We ran harmonic transition-state theory on optB88-vdW//rev-vdW-DF2 on the reaction SiC* → C* + Si* on Ru(0001) (remark: the same calculation in rev-vdW-DF2 missed its lab check on barriers) and found that its log10(k$_f$/s⁻¹) at 200 °C is 8.9, its log10(k$_f$/s⁻¹) at 300 °C is 9.5, its log10(k$_f$/s⁻¹) at 400 °C is 10.0 and its log10 k$_b$ (s⁻¹ per site, unit coverages) at 300 °C is 7.1.